Computed values

With transition-state theory on HSE06-D3(BJ)//r2SCAN+rVV10 with a ωB97M-V cluster correction, we obtain for the reaction GeH4(g) → GeH3* + H* (dissociative adsorption) at the two atoms of the upper terrace's last dimer (bare Si and bare Si) on otherwise H-covered Si(001)-(2×1) with SB steps (rebonded) (4.73 nm² supercell) (remark: r2SCAN+rVV10 missed its lab check on barriers) a log10 of the rate of crossing the barrier in s⁻¹ (from the gas at 1 Torr, per free site, 400 °C) of 1.8, a log10 of the rate of crossing the barrier in s⁻¹ (from the gas at 1 Torr, per free site, 600 °C) of 2.1, a log10 of the rate of crossing the barrier in s⁻¹ (from the gas at 1 Torr, per free site, 800 °C) of 2.3, a log10 of the rate of crossing the barrier in s⁻¹ (from the gas at 1 Torr, per free site, 1000 °C) of 2.5, a log10 of the rate constant of crossing the barrier in s⁻¹ (from the adsorbed state, 400 °C) of 9.7 and a log10 of the rate constant of crossing the barrier in s⁻¹ (from the adsorbed state, 600 °C) of 10.2.

With transition-state theory on RPBE//r2SCAN+rVV10, we obtain for the etch step (*O)3Si(OH) + HCl(g) → (*O)2SiCl(OH) + *OH (HCl breaking the Si-O back bond) on hydroxylated (101) surface of α-cristobalite SiO2 with 4.9 single silanol groups nm⁻² (1.63 nm² supercell) (remark: r2SCAN+rVV10 missed its lab check on barriers) a log10 of the rate of crossing the barrier in s⁻¹ (from the gas at 1 Torr, per free site, 25 °C) of -22.7, a log10 of the rate of crossing the barrier in s⁻¹ (from the gas at 1 Torr, per free site, 250 °C) of -12.2 and a log10 of the rate of crossing the barrier in s⁻¹ (from the gas at 1 Torr, per free site, 600 °C) of -6.5.